Pt$_{7}$Sb [#225] by r2SCAN -> dimensionless electron–phonon coupling (EPC) strength λ 0.68, share of the total EPC constant due to the three lowest-frequency phonon branches 42 %, superconducting critical temperature T$_{c}$ 1.7 K, T$_{c}$^aniso 2.1 K, Tc (McMillan) 2.0 K, Allen-Dynes superconducting critical temperature 2.0 K